Within r2SCAN, a (10-1)-oriented surface of TiV5C6 [C2/m, no. 12] is found to have a surface energy of 1.43 J/m^2.
Within r2SCAN, MgAs2O4 [P4_2/mbc, no. 135] is found to have a modulus of elasticity in shear of 31 GPa and a tensile modulus of 81 GPa.
Within a fit to the RPA's screening (on r²SCAN's bands), delta-bismuth triborate is found to have a range-separation parameter of 1.47 Å⁻¹.
Li3In4N4 [R3m, no. 160] was studied in r2SCAN, where its formation energy from the elements equals -0.27 eV atom⁻¹.
BaSr2La2ThTe6 [P-4m2, no. 115] was studied in r²SCAN+rVV10, where its computed E_gap equals 0.00 eV.
Within r2SCAN, Sc2Ru3Si [P6_3/mmc, no. 194] is found to have a mean atomic volume of 15.8 A^3/atom.
A (001)-oriented surface of manganostibite (Mn7SbO8(AsO4)) was studied in r²SCAN+U, where its CO adsorption energy at a metal or metalloid cation site equals -0.43 eV.
Within r²SCAN+rVV10, the (112) surface of CdZnSn2N4 [I-4] (remark: may be polar) is found to have a surface energy of 2.09 J/m^2.